DFT-r2SCAN predicts that Ag2GeSiTe4 (No. 42) (+2% [001] uniaxial strain, lateral dimensions fixed) has a theoretical smallest direct gap of 0.232 eV.
DFT-HSE06 gives MgHg5Se6 (No. 146) a theoretical smallest direct gap of 0.427 eV.
rev-vdW-DF2 gives MgV2O2F8 (No. 12) (at p = 1 GPa) a theoretical smallest direct gap of 3.179 eV.
DFT (LDA) gives MgCu2GeSe4 (No. 82) a theoretical smallest direct gap of 0.179 eV.